Relaxed structures from a DFT study of CH3CH2CCHCHCHCH adsorbed on Co/Si-terminated CoSi2(110)

They can include metastable forms and reference structures, such as a clean host or a free molecule. Learned potentials proposed many of the starting structures, and made any amorphous part.

A slab (C7Co30H9Si60), relaxed in rev-vdW-DF2 with the first 54 atoms held:
106
Lattice="11.3475 0 0 -3.7825 10.6985 0 0 0 25" pbc="T T F"
Co 0 0 6
Si 6.935 0.446 6
Si 9.456 1.337 6
Co 5.043 1.783 6
Si 0.63 2.229 6
Si 3.152 3.12 6
Co -1.261 3.566 6
Si 5.674 4.012 6
Si 8.195 4.904 6
Co 3.783 5.349 6
Si -0.63 5.795 6
Si 1.891 6.687 6
Co -2.522 7.132 6
Si 4.413 7.578 6
Si 6.935 8.47 6
Co 2.522 8.915 6
Si -1.891 9.361 6
Si 0.63 10.253 6
Si 1.261 0.446 7.891
Co 8.195 0.892 7.891
Si 3.783 1.337 7.891
Si 6.304 2.229 7.891
Co 1.891 2.675 7.891
Si 8.826 3.12 7.891
Si 0 4.012 7.891
Co 6.935 4.458 7.891
Si 2.522 4.904 7.891
Si 5.043 5.795 7.891
Co 0.63 6.241 7.891
Si 7.565 6.687 7.891
Si -1.261 7.578 7.891
Co 5.674 8.024 7.891
Si 1.261 8.47 7.891
Si 3.782 9.361 7.891
Co -0.63 9.807 7.891
Si 6.304 10.253 7.891
Co 0 0 9.783
Si 6.935 0.446 9.783
Si 9.456 1.337 9.783
Co 5.043 1.783 9.783
Si 0.63 2.229 9.783
Si 3.152 3.12 9.783
Co -1.261 3.566 9.783
Si 5.674 4.012 9.783
Si 8.195 4.904 9.783
Co 3.783 5.349 9.783
Si -0.63 5.795 9.783
Si 1.891 6.687 9.783
Co -2.522 7.132 9.783
Si 4.413 7.578 9.783
Si 6.935 8.47 9.783
Co 2.522 8.915 9.783
Si -1.891 9.361 9.783
Si 0.63 10.253 9.783
Co 6.919 4.45 11.615
Co 0.645 6.24 11.589
Co -0.637 9.785 11.639
Si 6.303 10.226 11.642
Si 1.27 0.425 11.657
Co 8.213 0.916 11.714
Si 3.773 1.322 11.672
Si 6.278 2.235 11.69
Co 1.852 2.684 11.721
Si 8.841 3.199 11.742
Si -0.037 4.03 11.735
Si 2.526 4.917 11.677
Si 5.039 5.779 11.678
Si 7.592 6.651 11.677
Si -1.268 7.56 11.684
Co 5.705 8.017 11.736
Si 1.263 8.465 11.68
Si 3.784 9.364 11.674
Si 6.829 0.403 13.432
Si 3.224 3.122 13.443
Si 4.319 7.528 13.437
Co 11.317 0.03 13.494
Si 9.465 1.482 13.484
Co 3.78 5.332 13.549
Si -0.521 5.902 13.522
Si 1.848 6.674 13.543
Co 2.492 8.903 13.547
Si -1.945 9.313 13.511
Si 0.574 10.241 13.53
Co 5.022 1.767 13.565
Si 0.616 2.205 13.584
Si 5.697 4.017 13.551
Si 8.077 4.88 13.581
Co -2.493 7.056 13.563
Co -1.299 3.744 13.737
Si 7.007 8.372 13.703
H 5.198 9.793 14.495
C 6.266 9.7 14.774
C 0.11 3.112 15.159
C 10.529 0.16 15.425
C 9.574 1.35 15.418
H 1.642 4.624 15.423
C 10.187 2.714 15.642
H 8.654 1.216 16.004
C 0.953 4.014 16.027
H 0.056 0.171 16.086
H 2.448 2.499 16.511
H 9.77 3.298 16.474
H 0.295 4.722 16.566
C 1.765 3.188 17.033
H 1.105 2.586 17.676
H 2.371 3.844 17.675

A slab (C7Co30H9Si60), relaxed in rev-vdW-DF2 with the first 54 atoms held:
106
Lattice="11.3475 0 0 -3.7825 10.6985 0 0 0 25" pbc="T T F"
Co 0 0 6
Si 6.935 0.446 6
Si 9.456 1.337 6
Co 5.043 1.783 6
Si 0.63 2.229 6
Si 3.152 3.12 6
Co -1.261 3.566 6
Si 5.674 4.012 6
Si 8.195 4.904 6
Co 3.783 5.349 6
Si -0.63 5.795 6
Si 1.891 6.687 6
Co -2.522 7.132 6
Si 4.413 7.578 6
Si 6.935 8.47 6
Co 2.522 8.915 6
Si -1.891 9.361 6
Si 0.63 10.253 6
Si 1.261 0.446 7.891
Co 8.195 0.892 7.891
Si 3.783 1.337 7.891
Si 6.304 2.229 7.891
Co 1.891 2.675 7.891
Si 8.826 3.12 7.891
Si 0 4.012 7.891
Co 6.935 4.458 7.891
Si 2.522 4.904 7.891
Si 5.043 5.795 7.891
Co 0.63 6.241 7.891
Si 7.565 6.687 7.891
Si -1.261 7.578 7.891
Co 5.674 8.024 7.891
Si 1.261 8.47 7.891
Si 3.782 9.361 7.891
Co -0.63 9.807 7.891
Si 6.304 10.253 7.891
Co 0 0 9.783
Si 6.935 0.446 9.783
Si 9.456 1.337 9.783
Co 5.043 1.783 9.783
Si 0.63 2.229 9.783
Si 3.152 3.12 9.783
Co -1.261 3.566 9.783
Si 5.674 4.012 9.783
Si 8.195 4.904 9.783
Co 3.783 5.349 9.783
Si -0.63 5.795 9.783
Si 1.891 6.687 9.783
Co -2.522 7.132 9.783
Si 4.413 7.578 9.783
Si 6.935 8.47 9.783
Co 2.522 8.915 9.783
Si -1.891 9.361 9.783
Si 0.63 10.253 9.783
Co 8.165 0.896 11.648
Co 6.922 4.441 11.612
Co 0.629 6.229 11.631
Co 5.689 8.029 11.608
Si 3.803 1.321 11.698
Si 6.27 2.231 11.726
Co 1.915 2.671 11.682
Si 8.823 3.115 11.68
Si -0.005 4.011 11.682
Si 2.521 4.944 11.652
Si 5.048 5.802 11.678
Si 7.557 6.658 11.656
Si -1.26 7.548 11.664
Si 1.26 8.449 11.665
Si 3.792 9.357 11.676
Si 6.3 10.268 11.711
Si 1.212 0.432 11.759
Co -0.65 9.818 11.792
Si 3.252 3.238 13.399
Si 6.895 0.456 13.53
Si 0.638 2.244 13.525
Co 10.074 3.551 13.532
Si 8.161 4.841 13.529
Co 3.787 5.394 13.536
Si -0.619 5.775 13.53
Si 1.886 6.697 13.522
Co 8.807 7.046 13.493
Si 4.437 7.612 13.511
Si 6.922 8.405 13.519
Co 2.533 8.91 13.51
Si 9.414 1.343 13.568
Si 5.72 4.076 13.561
Si -1.924 9.235 13.588
Si 0.647 10.193 13.641
Co 4.991 1.855 13.658
Co 7.476 10.683 13.663
C 4.219 0.681 15.082
C 1.803 1.923 15.118
C 3.351 1.863 15.138
C -2.567 10.059 15.136
C 1.005 0.7 15.473
H 1.527 2.738 15.802
H -3.028 9.331 15.815
H 3.684 2.521 15.957
H 2.086 10.448 16.127
H 0.299 0.883 16.294
C 4.988 0.372 16.356
H 5.367 1.314 16.796
H -0.042 9.386 16.959
C 0.32 10.34 17.373
H 3.221 0.244 17.644
H 0.885 10.126 18.292

A slab (C7Co30H9Si60), relaxed in rev-vdW-DF2 with the first 54 atoms held:
106
Lattice="11.3475 0 0 -3.7825 10.6985 0 0 0 25" pbc="T T F"
Co 0 0 6
Si 6.935 0.446 6
Si 9.456 1.337 6
Co 5.043 1.783 6
Si 0.63 2.229 6
Si 3.152 3.12 6
Co -1.261 3.566 6
Si 5.674 4.012 6
Si 8.195 4.904 6
Co 3.783 5.349 6
Si -0.63 5.795 6
Si 1.891 6.687 6
Co -2.522 7.132 6
Si 4.413 7.578 6
Si 6.935 8.47 6
Co 2.522 8.915 6
Si -1.891 9.361 6
Si 0.63 10.253 6
Si 1.261 0.446 7.891
Co 8.195 0.892 7.891
Si 3.783 1.337 7.891
Si 6.304 2.229 7.891
Co 1.891 2.675 7.891
Si 8.826 3.12 7.891
Si 0 4.012 7.891
Co 6.935 4.458 7.891
Si 2.522 4.904 7.891
Si 5.043 5.795 7.891
Co 0.63 6.241 7.891
Si 7.565 6.687 7.891
Si -1.261 7.578 7.891
Co 5.674 8.024 7.891
Si 1.261 8.47 7.891
Si 3.782 9.361 7.891
Co -0.63 9.807 7.891
Si 6.304 10.253 7.891
Co 0 0 9.783
Si 6.935 0.446 9.783
Si 9.456 1.337 9.783
Co 5.043 1.783 9.783
Si 0.63 2.229 9.783
Si 3.152 3.12 9.783
Co -1.261 3.566 9.783
Si 5.674 4.012 9.783
Si 8.195 4.904 9.783
Co 3.783 5.349 9.783
Si -0.63 5.795 9.783
Si 1.891 6.687 9.783
Co -2.522 7.132 9.783
Si 4.413 7.578 9.783
Si 6.935 8.47 9.783
Co 2.522 8.915 9.783
Si -1.891 9.361 9.783
Si 0.63 10.253 9.783
Co 1.882 2.656 11.595
Co 6.946 4.468 11.586
Co 0.657 6.218 11.63
Co 5.704 8.029 11.64
Si 3.825 9.337 11.624
Si 1.236 0.444 11.705
Si 6.274 2.261 11.715
Si 8.832 3.143 11.688
Si -0.007 4.012 11.679
Si 2.553 4.885 11.701
Si 5.044 5.801 11.674
Si 7.581 6.685 11.676
Si -1.23 7.552 11.651
Si 1.254 8.441 11.651
Si 6.319 10.272 11.717
Co 8.143 0.891 11.767
Si 3.809 1.398 11.775
Co -0.628 9.826 11.752
Co 2.576 8.905 13.435
Si 9.52 1.384 13.462
Si 0.656 2.342 13.529
Si 8.196 4.909 13.528
Si -0.598 5.836 13.528
Si 1.951 6.673 13.521
Co -2.509 7.111 13.505
Si 4.413 7.524 13.536
Si 6.945 8.474 13.52
Si -1.942 9.279 13.519
Si 0.711 10.286 13.511
Co -0.015 0.096 13.643
Si 6.845 0.451 13.641
Si 2.975 3.122 13.594
Co -1.245 3.599 13.556
Si 5.841 4.193 13.55
Co 3.837 5.275 13.577
Co 5.002 2.095 13.695
C -2.151 10.373 15.038
C 6.311 1.409 15.181
C 4.101 0.018 15.365
H 7.977 2.774 15.445
C 4.968 1.238 15.598
H -3.144 10.435 15.554
C 2.667 0.263 15.688
C 7.228 2.239 16.05
H 0.674 9.86 15.982
H 4.642 1.88 16.433
H 2.468 0.922 16.548
H 8.568 0.594 16.56
H 6.636 3.012 16.574
C 7.95 1.35 17.07
H 7.232 0.819 17.713
H 8.61 1.954 17.712

A slab (C7Co30H9Si60), relaxed in rev-vdW-DF2 with the first 54 atoms held:
106
Lattice="11.3475 0 0 -3.7825 10.6985 0 0 0 25" pbc="T T F"
Co 0 0 6
Si 6.935 0.446 6
Si 9.456 1.337 6
Co 5.043 1.783 6
Si 0.63 2.229 6
Si 3.152 3.12 6
Co -1.261 3.566 6
Si 5.674 4.012 6
Si 8.195 4.904 6
Co 3.783 5.349 6
Si -0.63 5.795 6
Si 1.891 6.687 6
Co -2.522 7.132 6
Si 4.413 7.578 6
Si 6.935 8.47 6
Co 2.522 8.915 6
Si -1.891 9.361 6
Si 0.63 10.253 6
Si 1.261 0.446 7.891
Co 8.195 0.892 7.891
Si 3.783 1.337 7.891
Si 6.304 2.229 7.891
Co 1.891 2.675 7.891
Si 8.826 3.12 7.891
Si 0 4.012 7.891
Co 6.935 4.458 7.891
Si 2.522 4.904 7.891
Si 5.043 5.795 7.891
Co 0.63 6.241 7.891
Si 7.565 6.687 7.891
Si -1.261 7.578 7.891
Co 5.674 8.024 7.891
Si 1.261 8.47 7.891
Si 3.782 9.361 7.891
Co -0.63 9.807 7.891
Si 6.304 10.253 7.891
Co 0 0 9.783
Si 6.935 0.446 9.783
Si 9.456 1.337 9.783
Co 5.043 1.783 9.783
Si 0.63 2.229 9.783
Si 3.152 3.12 9.783
Co -1.261 3.566 9.783
Si 5.674 4.012 9.783
Si 8.195 4.904 9.783
Co 3.783 5.349 9.783
Si -0.63 5.795 9.783
Si 1.891 6.687 9.783
Co -2.522 7.132 9.783
Si 4.413 7.578 9.783
Si 6.935 8.47 9.783
Co 2.522 8.915 9.783
Si -1.891 9.361 9.783
Si 0.63 10.253 9.783
Co 8.219 0.871 11.589
Co 6.923 4.453 11.6
Si -1.27 7.562 11.644
Co 5.686 8.05 11.605
Si 1.216 0.457 11.695
Si 3.8 1.37 11.709
Si 6.333 2.221 11.682
Si 8.826 3.138 11.666
Si -0.03 4.003 11.701
Si 2.557 4.894 11.707
Si 5.063 5.826 11.673
Co 0.64 6.245 11.704
Si 7.554 6.685 11.67
Si 1.273 8.491 11.693
Si 3.787 9.361 11.699
Co -0.658 9.82 11.711
Si 6.346 10.254 11.717
Co 1.834 2.657 11.763
Si -0.768 5.755 13.423
Si 2.019 6.746 13.444
Si -2.013 9.272 13.42
Si 9.369 1.351 13.474
Co 5.137 1.799 13.545
Si 3.322 3.203 13.511
Si 8.142 4.866 13.54
Co 3.877 5.421 13.545
Co 8.786 7.108 13.532
Si 0.744 10.292 13.459
Si 7.042 0.492 13.6
Co 10.008 3.528 13.634
Si 5.781 4.059 13.598
Si 4.527 7.647 13.603
Si 6.876 8.45 13.582
Co 2.568 8.948 13.572
Co 11.296 0.042 13.701
Si 1.174 2.281 13.997
C 1.363 0.72 15.036
C -0.006 3.251 15.105
H 2.341 0.28 15.273
C 10.291 0.914 15.45
C 10.214 2.444 15.452
H 1.08 5.077 15.534
C 0.205 0.247 15.699
H 9.424 0.434 15.918
C 0.465 4.329 16.065
H 9.522 2.822 16.221
H -3.55 10.061 16.344
H -0.416 4.867 16.464
H 2.198 3.255 16.847
C 1.286 3.747 17.221
H 0.705 3.001 17.783
H 1.591 4.543 17.917

A slab (C7Co30H9Si60), relaxed in rev-vdW-DF2 with the first 54 atoms held:
106
Lattice="11.3475 0 0 -3.7825 10.6985 0 0 0 25" pbc="T T F"
Co 0 0 6
Si 6.935 0.446 6
Si 9.456 1.337 6
Co 5.043 1.783 6
Si 0.63 2.229 6
Si 3.152 3.12 6
Co -1.261 3.566 6
Si 5.674 4.012 6
Si 8.195 4.904 6
Co 3.783 5.349 6
Si -0.63 5.795 6
Si 1.891 6.687 6
Co -2.522 7.132 6
Si 4.413 7.578 6
Si 6.935 8.47 6
Co 2.522 8.915 6
Si -1.891 9.361 6
Si 0.63 10.253 6
Si 1.261 0.446 7.891
Co 8.195 0.892 7.891
Si 3.783 1.337 7.891
Si 6.304 2.229 7.891
Co 1.891 2.675 7.891
Si 8.826 3.12 7.891
Si 0 4.012 7.891
Co 6.935 4.458 7.891
Si 2.522 4.904 7.891
Si 5.043 5.795 7.891
Co 0.63 6.241 7.891
Si 7.565 6.687 7.891
Si -1.261 7.578 7.891
Co 5.674 8.024 7.891
Si 1.261 8.47 7.891
Si 3.782 9.361 7.891
Co -0.63 9.807 7.891
Si 6.304 10.253 7.891
Co 0 0 9.783
Si 6.935 0.446 9.783
Si 9.456 1.337 9.783
Co 5.043 1.783 9.783
Si 0.63 2.229 9.783
Si 3.152 3.12 9.783
Co -1.261 3.566 9.783
Si 5.674 4.012 9.783
Si 8.195 4.904 9.783
Co 3.783 5.349 9.783
Si -0.63 5.795 9.783
Si 1.891 6.687 9.783
Co -2.522 7.132 9.783
Si 4.413 7.578 9.783
Si 6.935 8.47 9.783
Co 2.522 8.915 9.783
Si -1.891 9.361 9.783
Si 0.63 10.253 9.783
Co 8.171 0.877 11.589
Co 1.907 2.685 11.596
Co 6.957 4.438 11.62
Co 0.659 6.226 11.632
Si -1.206 7.554 11.614
Si 1.235 0.477 11.693
Si 3.793 1.373 11.689
Si 6.292 2.228 11.698
Si 8.849 3.096 11.699
Si -0.003 4.004 11.675
Si 2.552 4.896 11.684
Si 5.071 5.784 11.675
Si 7.556 6.661 11.658
Si 1.255 8.478 11.682
Si 3.745 9.351 11.745
Co -0.669 9.821 11.727
Co 5.669 8.045 11.791
Si 6.311 10.31 11.761
Co -2.441 7.112 13.422
Si 6.946 0.515 13.546
Si 5.743 4.063 13.542
Si 8.26 4.876 13.518
Co 3.813 5.32 13.525
Si -0.623 5.714 13.543
Si 1.922 6.668 13.473
Si 7.053 8.512 13.511
Si 0.657 10.34 13.466
Si 9.255 1.304 13.6
Co 5.046 1.829 13.575
Si 0.797 2.403 13.556
Si 3.136 3.11 13.566
Co -1.214 3.46 13.576
Si 4.376 7.542 13.64
Co 2.414 8.959 13.592
Si -1.927 9.353 13.579
Co -0.058 0.297 13.654
C -2.44 10.387 15.048
C 4.375 8.361 15.37
C 6.86 8.858 15.41
H 1.976 0.468 15.483
H 2.177 8.646 15.507
C 7.615 10.166 15.573
H 7.407 8.043 15.936
C 5.471 8.917 15.929
H 2.72 6.27 16.248
C 3.076 8.425 16.153
H 11.047 0.119 16.385
H 3.122 9.284 16.845
C 2.776 7.138 16.924
H 5.35 9.455 16.884
H 1.823 7.213 17.467
H 3.584 6.944 17.646
